Computed values

tetragonal MgZn2O3 [I-4m2] (biaxial ε∥ = +1%, (001) plane) was studied in rigid-ion Morse (force field), where its energy relative to the unstrained cell equals 0.498 meV/atom and its mean in-plane stress, positive in tension equals 0.655 GPa.
rhombohedral SnZrCl6 [R-3] (+0.8% uniaxial strain parallel to [0001]) was studied in r2SCAN meta-GGA (remark: without LO-TO splitting), where its highest zone-center phonon equals 323 cm⁻¹.
tetragonal Mg2PbSiAs4 [I-4] was studied in BEEF-vdW, where its bulk modulus equals 47 GPa.
Within r2SCAN meta-GGA, orthorhombic TiMo6Ga [Amm2] is found to have a phonon-limited resistivity at 300 K of 60.8 μΩ cm.